First-principles data

Formula, Space group, Method, Remark, Magnetization M [μ_B/atom]
ErPdTl, "P-62m, #189", r2SCAN, 4f moments left out, 0.00
alpha-hexacelsian (barium aluminosilicate), -, r2SCAN+rVV10, -, 0.00
copper(I) hexafluoroantimonate, "Fm-3m, #225", HSE06, -, 0.00
La2O(CN2)2, "C2/c, #15", r2SCAN+rVV10, -, 0.00
antifluorite rubidium selenide, "Fm-3m, #225", r2SCAN+rVV10, -, 0.00
PbP7, P21/c, r2SCAN, -, 0.00
zinc diarsenide, "P43212, #96", HSE06, -, 0.00
Rb2Ti4O9, C2/m, r2SCAN, -, 0.00
Ti2Be3Zn, "P63/mmc, #194", r2SCAN, -, 0.42
Ba7Sr8CrO16, "C2/m, #12", r2SCAN0, the magnetic order is undecided, 0.12
NaCl-type scandium bismuthide, -, r2SCAN+rVV10, -, 0.00
Sc7Si2Te2, "Imm2, #44", r2SCAN+rVV10, the magnetic order is undecided, 0.00